{"formula": "Ru(acac)2 adsorbed on Al-terminated RuAl(100) precovered with 13.6 O per nm²", "case": "1.61 nm² cell, acac: acetylacetonate", "xc": "rev-vdW-DF2", "remark": "this method missed its lab check on clean surfaces; the surface itself rearranges; the layer rearranges into a lower form than its reference; an adsorbed state may be short-lived; the layer has a lower arrangement that the search missed; the search may have missed a lower arrangement of the layer; may include a further rebuilding of the surface; the clean surface was searched harder than the layer", "adsorption energy difference from the bare surface (positive if weaker) [eV]": 3.76}
{"formula": "single F atom on free-standing single-layer 1H-WSe2 with a monovacancy in the upper Se plane", "case": "binding site reached on arrival from beneath", "xc": "RPBE-D3(0) on r2SCAN+rVV10 geometries", "magnetic moment from the integrated net spin density [Bohr magnetons]": 1}
{"formula": "bare rutile SnO2(110)", "case": "ordered monolayer of the carboxylic acid C13H10O2 (R-COOH → RCOO* + H*, R = biphenyl-4-yl, H* on a surface anion), 4.66 molecules per nm², 2 per cell", "xc": "r2SCAN+rVV10 on rev-vdW-DF2 geometries", "remark": "this kind of calculation missed its lab check; sensitive to the slab's thickness; such changes were mostly too negative; not every molecule is bonded to the surface; protons moved, so the layer isn't quite the equation's product", "coating-induced work function change Δφ from the vacuum level shift under flat-band conditions [eV]": -2.92}
{"formula": "wurtzite gallium nitride", "sg": "P6_3mc", "case": "Cd-for-Ga substitution, charge 0, spin 1/2, about Cs symmetry, nucleus: N with 3 Ga at 1.90 to 1.92 Å and 1 Cd at 2.14 Å, 3.56 Å from the atom with the most spin, mean of 2 alike", "xc": "r2SCAN on HSE06 geometries", "remark": "in a test radical the isotropic part was over 25% off the all-electron value", "¹⁴N isotropic hyperfine coupling constant [MHz]": 3.09, "axial part b of the ¹⁴N hyperfine interaction (A∥ = a_iso + 2b) [MHz]": 2.97}
{"formula": "hydroxylated (101) face of α-cristobalite SiO2 with 4.9 OH nm⁻² present as single silanols", "case": "band of the Hf-O stretch of OH bonded to Hf and Zr (one mode per cell) at the reacting site after the step Zr-O-H* + HfCl4 → Zr-O-HfCl3* + HCl (earlier: ZrCl4 binds at O-H and loses Cl as HCl, then H2O replaces the grafted group's Cl with OH, releasing HCl (three times)), A_cell = 1.6 nm²", "xc": "GGA-PBEsol", "remark": "not checked against measurements; the product may have lower forms; less sure, as it couples to atoms that were held; rough, from few k-points", "sum of the two in-plane components of the infrared intensity per cell [km/mol]": 18}
{"formula": "orthorhombic HfO2 (hafnium oxide)", "sg": "Pca2_1", "case": "Ta-for-Hf substitution, defect charge -2, electron spin 1/2, point symmetry ~C1", "xc": "DD-PBE0 on HSE06 geometries", "remark": "this charge is never the stable one; the electron may be partly the host's own", "sum of Hf atomic spin populations [electrons]": 0.12, "sum of O atomic spin populations [electrons]": 0.26, "sum of Ta atomic spin populations [electrons]": 0.63}
{"formula": "cubic Mo3Si (trimolybdenum silicide)", "sg": "Pm-3n", "case": "Cr3Si-type, (001)[010] shear, other stress components relaxed", "xc": "GGA-PBEsol", "remark": "not checked against measurements; in r2SCAN an instability sets in before the peak", "engineering shear strain γm corresponding to the stress maximum [%]": 35}
{"formula": "zinc-blende boron phosphide", "case": "H-for-P substitution, 1×10²⁰ defects per cm³ in the -1 charge state, 1 unpaired spin each, H displaced from the lattice site, without phonon-carrier scattering", "xc": "PBEsol (partly with r2SCAN force constants) + T-matrix and Boltzmann transport", "remark": "the same calculation in r2SCAN missed its lab check on dopants that give free carriers; leaves out scattering by the defect's spin or reorientation; from a small supercell, whose images affect the defect strongly", "drop in κ_lat at T = 300 K [%]": 76, "additional thermal resistivity at 300 K [m K/kW]": 6.2}
{"formula": "HfO2/SiO2 on Si0.75Ge0.25(001) pseudomorphically strained to Si", "case": "interstitial H (charge -1; 2.0 Å into the amorphous SiO2 from the Si0.75Ge0.25/SiO2 interface at the channel's lower face; nearest its centre are H at 0.0 Å, Si at 1.5 Å and O at 2.5 Å) in a stack", "xc": "PBEsol on HSE06 geometries", "remark": "atoms' shifts narrowly missed their lab check; one small model of the interface; the alloy is an ordered stand-in; atoms move off their sites", "defect-induced initial-state O 1s binding-energy shift for one atom 3.7 Å from the defect center (lower-valued of 2 site types at that distance) [eV]": -0.27, "defect-induced initial-state O 1s binding-energy shift for one atom 3.7 Å from the defect center (higher-valued of 2 site types at that distance) [eV]": -0.07, "change in initial-state Si 2p binding energy caused by the defect at one atom 3.7 Å from its centre [eV]": 0.02}
{"formula": "monoclinic gallium oxide", "case": "S-for-O substitution, on O bonded to 3 Ga at 1.91 Å on average, magnetization 1 μB per cell at charge +1 and 0 μB per cell at charge 0", "xc": "HSE", "remark": "one charge is never the lowest (negative U); such values missed their lab check", "relaxation energy in charge state +1, from the equilibrium geometry of charge state 0 [eV]": 0.89, "Huang–Rhys S of the final charge state +1 after a vertical transition at the geometry of charge state 0": 24, "accepting-mode phonon energy ħΩ for charge state +1, along the +1/0 configuration coordinate [meV]": 29, "relaxation energy in charge state 0, from the equilibrium geometry of charge state +1 [eV]": 1.18, "Huang–Rhys S of the final charge state 0 after a vertical transition at the geometry of charge state +1": 29, "accepting-mode phonon energy ħΩ for charge state 0, along the +1/0 configuration coordinate [meV]": 35}
{"formula": "Mg-doped 4H-SiC (P6₃mc, 3.0×10²¹ cm⁻³, 6.25% of Si sites substituted)", "case": "neutral dopants periodically arranged on quasi-cubic sites (4 C neighbors, symmetry 3m), undoped lattice constants from r2SCAN, SOC omitted", "xc": "TASK on r2SCAN geometries", "remark": "not checked against measurements; another form is close in energy, and other methods may prefer it; the valence band edge is ill-defined", "doping-induced energy shift of the lowest VBM sublevel, minority spin [eV]": -0.157, "spectral weight of the lowest VBM-derived level (minority spin) [%]": 71, "ΔE on doping, 2nd-lowest split VBM level (minority spin) [eV]": 1.556, "spectral weight of the next-to-lowest minority-spin level formed by the splitting of the top of the valence band [%]": 22}
{"formula": "4H-silicon carbide", "case": "N–O defect pair (N_C–O_C), 4H polytype, charge -1, C1 symmetry, local vibrational mode: the highest of 2, an asymmetric Si-O-Si stretch", "xc": "RPBE at r2SCAN's lattice", "harmonic frequency [cm^-1]": 991}